First-principles data

1. Pd8GaGe2 in Immm, Cd substituting for Pd (next to 2 Ga, 2 Ge and 7 Pd), 6.25% Cd: r2SCAN+rVV10 DOS within ~0.4 eV of EF 0.301 states/eV per atom
2. Ga5N2As2Sb in #160, (11-20)-oriented surface, 7.4 Å film: TM conduction band minimum below the vacuum level 3.77 eV
3. ordered In0.875Ga0.125Se in #8: N12 electron band mass 0.09 m_e
4. cadmium mercury telluride Cd6HgTe7 in #160, neutral vacancy on the Cd sublattice (V_Cd) (site 5 of 6), 42-atom cell, from the pure elements: vdW-DF-cx (remark: doubtful: it includes the strain energy of another functional's geometry) E_f 2.41 eV
5. lanthanum scandium thallium selenide LaScTl2Se4 in #10, neutral vacancy on the Se sublattice (V_Se) (next to 1 La, 2 Sc and 3 Tl), 32-atom cell: DFT-LDA theoretical maximum bandgap in the neighbourhood of the Fermi energy 0.726 eV, theoretical ε(lowest unoccupied) − ε(highest occupied) 0.166 eV
6. intermetallic Nb4V2Mo3 in #164, (11-20)-oriented surface, 4.5 Å film: r2SCAN+SOC surface energy 2.62 J/m^2
7. Cs2PuO2Cl4 in C2/m, (001) surface, 17.7 Å film: HSE06 hybrid DFT theoretical bandgap 2.93 eV
8. intermetallic SrZn2InGa in #44: r2SCAN+D4 cell volume per atom 21.6 Å^3/atom